First-principles data

We ran PBEsol + Boltzmann transport with a constant mean free path on YPt2In (#194) (r2SCAN-optimized geometry) (remark: not checked against measurements) and found that its transverse orbital magnetoresistance ratio averaged over three axes for field times mean free path of 100 T nm is 1.3 %, its transverse orbital magnetoresistance ratio averaged over three axes for field times mean free path of 1000 T nm is 37 %, its three-axis-averaged longitudinal orbital magnetoresistance at Bλ = 100 T·nm is 0.64 % and its three-axis-averaged longitudinal orbital magnetoresistance at Bλ = 1000 T·nm is 15 %.
When half-Heusler MgNiSb (r2SCAN-optimized geometry) is calculated with PBEsol + Boltzmann transport with a constant mean free path (remark: not checked against measurements), the transverse orbital magnetoresistance ratio averaged over three axes for field times mean free path of 100 T nm is 0.68 %, the transverse orbital magnetoresistance ratio averaged over three axes for field times mean free path of 1000 T nm is 20 %, the three-axis-averaged longitudinal orbital magnetoresistance at Bλ = 100 T·nm is 0.76 % and the three-axis-averaged longitudinal orbital magnetoresistance at Bλ = 1000 T·nm is 18 %.
When YIrGe (#62) (r2SCAN-optimized geometry with lattice parameters b < a < c) is calculated with r2SCAN + Boltzmann transport with a constant mean free path (remark: not checked against measurements), the transverse orbital magnetoresistance ratio averaged over three axes for field times mean free path of 100 T nm is 0.57 %, the transverse orbital magnetoresistance ratio averaged over three axes for field times mean free path of 1000 T nm is 26 %, the three-axis-averaged longitudinal orbital magnetoresistance at Bλ = 100 T·nm is 0.32 % and the three-axis-averaged longitudinal orbital magnetoresistance at Bλ = 1000 T·nm is 12 %.
When YRu2Ge2 (I4/mmm) (r2SCAN structure) is calculated with PBEsol + Boltzmann transport with a constant mean free path (remark: not checked against measurements), the transverse orbital magnetoresistance ratio averaged over three axes for field times mean free path of 100 T nm is 0.69 %, the transverse orbital magnetoresistance ratio averaged over three axes for field times mean free path of 1000 T nm is 20 %, the three-axis-averaged longitudinal orbital magnetoresistance at Bλ = 100 T·nm is 0.24 % and the three-axis-averaged longitudinal orbital magnetoresistance at Bλ = 1000 T·nm is 7.0 %.
We ran r2SCAN + Boltzmann transport with a constant mean free path on Re3Ge7 (#63) (r2SCAN-optimized geometry with lattice parameters a < b < c) (remark: not checked against measurements) and found that its transverse orbital magnetoresistance ratio averaged over three axes for field times mean free path of 100 T nm is 1.2 %, its transverse orbital magnetoresistance ratio averaged over three axes for field times mean free path of 1000 T nm is 70 %, its three-axis-averaged longitudinal orbital magnetoresistance at Bλ = 100 T·nm is 0.095 % and its three-axis-averaged longitudinal orbital magnetoresistance at Bλ = 1000 T·nm is 2.4 %.
We ran HSE06 + Boltzmann transport with a constant mean free path on Zr2PdH2 (I4/mmm) (r2SCAN structure) (remark: not checked against measurements) and found that its transverse orbital magnetoresistance ratio averaged over three axes for field times mean free path of 100 T nm is 1.2 %, its transverse orbital magnetoresistance ratio averaged over three axes for field times mean free path of 1000 T nm is 39 %, its three-axis-averaged longitudinal orbital magnetoresistance at Bλ = 100 T·nm is 0.53 % and its three-axis-averaged longitudinal orbital magnetoresistance at Bλ = 1000 T·nm is 13 %.
When La2InSi2 (#55) (r2SCAN-optimized geometry with lattice parameters c < a < b) is calculated with r2SCAN + SOC + Boltzmann transport with a constant mean free path (remark: not checked against measurements), the transverse orbital magnetoresistance ratio averaged over three axes for field times mean free path of 100 T nm is 4.2 %, the transverse orbital magnetoresistance ratio averaged over three axes for field times mean free path of 1000 T nm is 91 %, the three-axis-averaged longitudinal orbital magnetoresistance at Bλ = 100 T·nm is 1.1 % and the three-axis-averaged longitudinal orbital magnetoresistance at Bλ = 1000 T·nm is 13 %.
We ran r2SCAN + Boltzmann transport with a constant mean free path on YRh3 (#194) (r2SCAN-optimized geometry) (remark: not checked against measurements) and found that its transverse orbital magnetoresistance ratio averaged over three axes for field times mean free path of 100 T nm is 3.7 %, its transverse orbital magnetoresistance ratio averaged over three axes for field times mean free path of 1000 T nm is 66 %, its three-axis-averaged longitudinal orbital magnetoresistance at Bλ = 100 T·nm is 1.5 % and its three-axis-averaged longitudinal orbital magnetoresistance at Bλ = 1000 T·nm is 16 %.
We ran HSE06 + Boltzmann transport with a constant mean free path on Li2LaTa2O7 (#139) (r2SCAN-optimized geometry) (remark: not checked against measurements) and found that its transverse orbital magnetoresistance ratio averaged over three axes for field times mean free path of 100 T nm is 0.42 %, its transverse orbital magnetoresistance ratio averaged over three axes for field times mean free path of 1000 T nm is 26 %, its three-axis-averaged longitudinal orbital magnetoresistance at Bλ = 100 T·nm is 0.084 % and its three-axis-averaged longitudinal orbital magnetoresistance at Bλ = 1000 T·nm is 1.7 %.
We ran r2SCAN + SOC + Boltzmann transport with a constant mean free path on Mo2CoB2 (#71) (r2SCAN-optimized geometry with lattice parameters a < b < c) (remark: not checked against measurements) and found that its transverse orbital magnetoresistance ratio averaged over three axes for field times mean free path of 100 T nm is 1.3 %, its transverse orbital magnetoresistance ratio averaged over three axes for field times mean free path of 1000 T nm is 36 %, its three-axis-averaged longitudinal orbital magnetoresistance at Bλ = 100 T·nm is 0.57 % and its three-axis-averaged longitudinal orbital magnetoresistance at Bλ = 1000 T·nm is 17 %.
When LuNiSn4 (#65) (at the r2SCAN equilibrium geometry, lattice constants ordered a < c < b) is calculated with PBEsol + Boltzmann transport with a constant mean free path (remark: not checked against measurements), the transverse orbital magnetoresistance ratio averaged over three axes for field times mean free path of 100 T nm is 6.2 %, the transverse orbital magnetoresistance ratio averaged over three axes for field times mean free path of 1000 T nm is 120 %, the three-axis-averaged longitudinal orbital magnetoresistance at Bλ = 100 T·nm is 2.7 % and the three-axis-averaged longitudinal orbital magnetoresistance at Bλ = 1000 T·nm is 27 %.
We ran LAK + Boltzmann transport with a constant mean free path on Pt2B (P63/mmc) (r2SCAN structure) (remark: not checked against measurements; the lattice has imaginary phonons at 295 K in one or more functionals) and found that its transverse orbital magnetoresistance ratio averaged over three axes for field times mean free path of 100 T nm is 0.91 %, its transverse orbital magnetoresistance ratio averaged over three axes for field times mean free path of 1000 T nm is 27 %, its three-axis-averaged longitudinal orbital magnetoresistance at Bλ = 100 T·nm is 0.36 % and its three-axis-averaged longitudinal orbital magnetoresistance at Bλ = 1000 T·nm is 8.7 %.
When Li2Tl (#63) (at the r2SCAN equilibrium geometry, lattice constants ordered a < c < b) is calculated with PBEsol + Boltzmann transport with a constant mean free path (remark: not checked against measurements), the transverse orbital magnetoresistance ratio averaged over three axes for field times mean free path of 100 T nm is 1.6 %, the transverse orbital magnetoresistance ratio averaged over three axes for field times mean free path of 1000 T nm is 38 %, the three-axis-averaged longitudinal orbital magnetoresistance at Bλ = 100 T·nm is 0.51 % and the three-axis-averaged longitudinal orbital magnetoresistance at Bλ = 1000 T·nm is 14 %.
We ran r2SCAN + Boltzmann transport with a constant mean free path on BaRh2Ge2 (#139) (r2SCAN-optimized geometry) (remark: not checked against measurements) and found that its transverse orbital magnetoresistance ratio averaged over three axes for field times mean free path of 100 T nm is 0.86 %, its transverse orbital magnetoresistance ratio averaged over three axes for field times mean free path of 1000 T nm is 20 %, its three-axis-averaged longitudinal orbital magnetoresistance at Bλ = 100 T·nm is 0.22 % and its three-axis-averaged longitudinal orbital magnetoresistance at Bλ = 1000 T·nm is 5.5 %.
When Rh2Ge (#62) (r2SCAN-optimized geometry with lattice parameters b < a < c) is calculated with HSE06 + Boltzmann transport with a constant mean free path (remark: not checked against measurements), the transverse orbital magnetoresistance ratio averaged over three axes for field times mean free path of 100 T nm is 2.7 %, the transverse orbital magnetoresistance ratio averaged over three axes for field times mean free path of 1000 T nm is 56 %, the three-axis-averaged longitudinal orbital magnetoresistance at Bλ = 100 T·nm is 1.1 % and the three-axis-averaged longitudinal orbital magnetoresistance at Bλ = 1000 T·nm is 19 %.
We ran r2SCAN + Boltzmann transport with a constant mean free path on Lu2ReC2 (#62) (r2SCAN-optimized geometry with lattice parameters b < a < c) (remark: not checked against measurements) and found that its transverse orbital magnetoresistance ratio averaged over three axes for field times mean free path of 100 T nm is 1.3 %, its transverse orbital magnetoresistance ratio averaged over three axes for field times mean free path of 1000 T nm is 35 %, its three-axis-averaged longitudinal orbital magnetoresistance at Bλ = 100 T·nm is 0.67 % and its three-axis-averaged longitudinal orbital magnetoresistance at Bλ = 1000 T·nm is 18 %.
When Ca3TlN (Pm-3m) (r2SCAN structure) is calculated with r2SCAN + Boltzmann transport with a constant mean free path (remark: not checked against measurements), the transverse orbital magnetoresistance ratio averaged over three axes for field times mean free path of 100 T nm is 1.0 %, the transverse orbital magnetoresistance ratio averaged over three axes for field times mean free path of 1000 T nm is 25 %, the three-axis-averaged longitudinal orbital magnetoresistance at Bλ = 100 T·nm is 0.058 % and the three-axis-averaged longitudinal orbital magnetoresistance at Bλ = 1000 T·nm is 1.3 %.
When LaRh3Si2 (P6/mmm) (r2SCAN structure) is calculated with LAK + Boltzmann transport with a constant mean free path (remark: not checked against measurements), the transverse orbital magnetoresistance ratio averaged over three axes for field times mean free path of 100 T nm is 1.3 %, the transverse orbital magnetoresistance ratio averaged over three axes for field times mean free path of 1000 T nm is 25 %, the three-axis-averaged longitudinal orbital magnetoresistance at Bλ = 100 T·nm is 0.62 % and the three-axis-averaged longitudinal orbital magnetoresistance at Bλ = 1000 T·nm is 12 %.
We ran PBEsol + Boltzmann transport with a constant mean free path on antiperovskite Y3AlC (r2SCAN-optimized geometry) (remark: not checked against measurements; its Fermi surface is small, so slight doping could change this greatly) and found that its transverse orbital magnetoresistance ratio averaged over three axes for field times mean free path of 100 T nm is 6.5 %, its transverse orbital magnetoresistance ratio averaged over three axes for field times mean free path of 1000 T nm is 150 %, its three-axis-averaged longitudinal orbital magnetoresistance at Bλ = 100 T·nm is 0.60 % and its three-axis-averaged longitudinal orbital magnetoresistance at Bλ = 1000 T·nm is 3.7 %.
When LaPt2B (P6222) (r2SCAN structure) is calculated with HSE06 + Boltzmann transport with a constant mean free path (remark: not checked against measurements), the transverse orbital magnetoresistance ratio averaged over three axes for field times mean free path of 100 T nm is 1.5 %, the transverse orbital magnetoresistance ratio averaged over three axes for field times mean free path of 1000 T nm is 50 %, the three-axis-averaged longitudinal orbital magnetoresistance at Bλ = 100 T·nm is 0.40 % and the three-axis-averaged longitudinal orbital magnetoresistance at Bλ = 1000 T·nm is 8.9 %.
We ran r2SCAN + SOC + Boltzmann transport with a constant mean free path on BaAlGe (#187) (r2SCAN-optimized geometry) (remark: not checked against measurements; the lattice has imaginary phonons at 295 K in one or more functionals) and found that its transverse orbital magnetoresistance ratio averaged over three axes for field times mean free path of 100 T nm is 0.50 %, its transverse orbital magnetoresistance ratio averaged over three axes for field times mean free path of 1000 T nm is 28 %, its three-axis-averaged longitudinal orbital magnetoresistance at Bλ = 100 T·nm is 0.25 % and its three-axis-averaged longitudinal orbital magnetoresistance at Bλ = 1000 T·nm is 12 %.
When ScCu2Si2 (I4/mmm) (r2SCAN structure) is calculated with HSE06 + Boltzmann transport with a constant mean free path (remark: not checked against measurements), the transverse orbital magnetoresistance ratio averaged over three axes for field times mean free path of 100 T nm is 0.36 %, the transverse orbital magnetoresistance ratio averaged over three axes for field times mean free path of 1000 T nm is 18 %, the three-axis-averaged longitudinal orbital magnetoresistance at Bλ = 100 T·nm is 0.14 % and the three-axis-averaged longitudinal orbital magnetoresistance at Bλ = 1000 T·nm is 8.2 %.
When Ca4Rh3H12 (Im-3m) (r2SCAN structure) is calculated with r2SCAN + Boltzmann transport with a constant mean free path (remark: not checked against measurements), the transverse orbital magnetoresistance ratio averaged over three axes for field times mean free path of 100 T nm is 1.4 %, the transverse orbital magnetoresistance ratio averaged over three axes for field times mean free path of 1000 T nm is 30 %, the three-axis-averaged longitudinal orbital magnetoresistance at Bλ = 100 T·nm is 0.14 % and the three-axis-averaged longitudinal orbital magnetoresistance at Bλ = 1000 T·nm is 1.0 %.
We ran LAK + Boltzmann transport with a constant mean free path on skutterudite NiSb3 (r2SCAN-optimized geometry) (remark: not checked against measurements) and found that its transverse orbital magnetoresistance ratio averaged over three axes for field times mean free path of 100 T nm is 3.5 %, its transverse orbital magnetoresistance ratio averaged over three axes for field times mean free path of 1000 T nm is 49 %, its three-axis-averaged longitudinal orbital magnetoresistance at Bλ = 100 T·nm is 1.5 % and its three-axis-averaged longitudinal orbital magnetoresistance at Bλ = 1000 T·nm is 17 %.